DFT results

We ran r2SCAN on Al₃BNP₃ [Cm] and found that its shortest distance from B to its first shell of neighbours is 1.619 Å and its longest distance from B to its first shell of neighbours is 1.619 Å.